Calculated properties

a shorted capacitor of wurtzite Ga0.67Sc0.33N (0001) between Ag(111) electrodes, 8 cation planes thick, ordered alloy with zigzag chains of the rarer cation, fcc Ag strained to fit the film, abrupt single-domain model by RPBE on r²SCAN+rVV10 geometries (remark: the same calculation in HSE06 missed its lab check) => electron injection barrier at the electrode from which the polarization points away 2.21 eV, n-type Schottky barrier with polarisation pointing towards the interface 1.48 eV, hole Schottky barrier height with polarization pointing away from the interface 0.93 eV, Φ_p (P pointing toward the interface) 1.66 eV
monoclinic ZrO₂ [P2₁/c], cobalt replacing zirconium, charge -2, spin 3/2, about C1 symmetry, nucleus: O with 3 Zr at 2.10 to 2.19 Å and 1 Co at 2.32 Å, 2.32 Å from the atom with the most spin by HSE06 hybrid DFT => isotropic hyperfine parameter a for ¹⁷O -8.53 MHz, A_dip(¹⁷O) (A∥ = A_iso + 2A_dip) -1.75 MHz, ¹⁷O NQCC -0.87 MHz, quadrupolar asymmetry parameter η_Q 0.55, local spin population from Voronoi analysis 0.021 electrons, s-orbital spin population in the atom's PAW sphere 0.003 electrons
monoclinic HfO₂, defect pair of zirconium replacing hafnium and an oxygen monovacancy, charge +1, spin 1/2, on the O site with 3 Hf at a mean 2.08 Å, about C1 symmetry, nucleus: Hf with 7 O at 2.05 to 2.25 Å, 3.4 Å from the atom with the most spin by DD-PBE0 on HSE06 geometries (remark: the isotropic part lacks core polarization) => A_iso(¹⁷⁷Hf) 14.1 MHz, ¹⁷⁷Hf dipolar HFC A_dip (A∥ = A_iso + 2A_dip) 0.40 MHz
4H-SiC, defect pair of magnesium replacing silicon and vanadium replacing silicon, 4H polytype, charge -2, spin 1/2, on the quasi-cubic site of Si and the quasi-cubic site of Si, about C1 symmetry, nucleus: Si with 4 C at 1.86 to 1.89 Å, 3.07 Å from the atom with the most spin, mean of 2 alike by r²SCAN on HSE06 geometries (remark: the isotropic part lacks core polarization) => Si-29 contact hyperfine constant -39.7 MHz, axial spin-dipolar term b of the ²⁹Si A-tensor (A∥ = a_iso + 2b) -1.69 MHz
gaseous BiI2, name: bismuth diiodide by binary-encounter-Bethe (BEB) theory on G0W0 levels//ωB97X-D3(BJ) (remark: not checked against measurements) => electron-impact TICS at 8 eV 0.0204 Å², electron-impact TICS at 10 eV 0.666 Å², electron-impact TICS at 12 eV 2.90 Å², electron-impact TICS at 15 eV 6.49 Å², electron-impact TICS at 20 eV 10.7 Å², electron-impact TICS at 30 eV 15.1 Å²
Cl adsorbed on clean Co(0001), coverage 9.5 nm⁻², reaction Cl(g) → Cl(surface), lateral cell area of 0.63 nm² by rev-vdW-DF2//r²SCAN+rVV10 (remark: r2SCAN+rVV10 missed its lab check) => ΔE_r averaged over coverage from 0 to this value -3.36 eV
a layer of atomic N on the Al/Rh-terminated RhAl(110) surface, 5.3 N atoms/nm² by r²SCAN+rVV10 on rescaled rev-vdW-DF2 geometries (remark: the same calculation in rev-vdW-DF2 missed its lab check on pure metals; metastable, as a structure with two adatoms bonded lies lower) => integral adsorption energy per N atom relative to gaseous NH₃ − 3/2 H₂, negative if exothermic 1.22 eV
(111) face of bare iridium, ordered monolayer of the phosphonic acid C6H2F5O3P (R-PO(OH)2 → RPO3H* + ½ H2, R = pentafluorophenyl) by r²SCAN+rVV10 on rev-vdW-DF2 geometries (remark: this kind of calculation missed its lab check) => surface coverage that minimizes the energy per molecule (out of 2.62, 3.14 and 3.93) 3.93 molecules/nm²
Ti₅Si₃ [P6₃/mcm], bismuth diffusion by exchange with a vacancy, at a Ti lattice site with a paired Ti vacancy, rich limits bounded by the pure elements or by spontaneously forming vacancies, no competing compounds included by RPBE on r²SCAN geometries (remark: the same calculation in r2SCAN missed its lab check; diffusion in real samples may be far faster) => E_a for diffusion, equilibrium c_v, Ti-rich 4.57 eV, E_a for diffusion, equilibrium c_v, Si-rich 3.37 eV
NiSi2 [Fm-3m], V on Ni's site by RPBE on r²SCAN geometries (remark: not checked against measurements) => solution energy of V relative to bulk V and bulk Ni 1.28 eV
pristine Si₀.₅Ge₀.₅(100) with buckled dimers in a p(2×2) arrangement, C atom (bonded to 2 C and N) of intact adsorbed aniline, adsorbed at a surface density of 0.82 × 10¹⁴ per cm² by r²SCAN ΔSCF on r²SCAN+rVV10 geometries (remark: not checked against measurements; one random arrangement of the alloy) => initial-state part of the C 1s shift (relative to C bonded to N and 2 C in gaseous aniline) 1.73 eV
glassy LaAlO₃, reaction Al-O + HF → Al-F + H-O of one molecule with one Al-O bond, single site picked for low TS energy, d(Al–O) = 1.76 Å, attacked Al coordination 4 O, leaving O coordination 1 Al + 3 La, angles to the bond at that O = 84°, 123°, 131° by PBE0-D3(BJ) on r²SCAN+rVV10 geometries (remark: a learned potential made the glass; the molecule falls apart with no barrier; the attacked bond doesn't fully break) => calculated cell bandgap at the Γ point after the reaction 5.90 eV
MoO₂Br₂* dissociation to MoO₂Br* + Br* on Br/Mo(321) with an initial coverage of 6.3 Br atoms/nm², simulation cell of 1.11 nm² in the surface plane by rev-vdW-DF2 (remark: this method missed its lab check on clean surfaces' barriers; the saddle has no imaginary mode on a rigid slab; the layer rearranges into a higher form than its reference, and a lower one may exist) => saddle-point energy with respect to the gaseous reactant -3.18 eV
HfZrO₄ [Pc], defect pair of carbon replacing oxygen and carbon replacing oxygen, polar orthorhombic phase, Hf and Zr in alternate (001) planes, charge +1, spin 1/2, on the O site with 2 Hf and 2 Zr at a mean 2.19 Å and the O site with 2 Hf and 2 Zr at a mean 2.19 Å, about C1 symmetry, nucleus: Zr with 6 O at 1.97 to 2.43 Å and 2 C at 2.28 to 2.32 Å, 2.28 Å from the atom with the most spin by HSE06 hybrid DFT (remark: hardly checked against measurements for such a metal; this charge is never the stable one; the orbital term is left out, and may be large; the isotropic part lacks core polarization) => Zr-91 spin-dipolar hyperfine constant A_dip (A∥ = A_iso + 2A_dip) -6.60 MHz
hexagonal GeO₂, defect pair of fluorine replacing oxygen and a germanium monovacancy, charge 0, spin 1/2, about C1 symmetry, nucleus: Ge with 4 O at 1.73 to 1.74 Å, 4.39 Å from the atom with the most spin by r²SCAN on HSE06 geometries => ⁷³Ge quadrupolar coupling constant 6.78 MHz, local spin population from Voronoi analysis 0.000 electrons
Pd2Si [P-62m], Ta migration by the vacancy mechanism, on Pd's site, paired with a vacancy of Pd by RPBE on r²SCAN geometries (remark: not checked against measurements) => vacancy–solute binding energy, positive for attraction 0.07 eV